Simulation summary

| Compound | Symmetry | Functional | Frequency of the lowest Γ-point optical mode (negative values denote imaginary frequencies) [cm^-1] | Average electronic part of the relative permittivity | Direction-averaged n(0) |
|---|---|---|---|---|---|
| GeGa2O4 | Ama2 | GGA-PBEsol | 34.88 | 3.919 | 1.980 |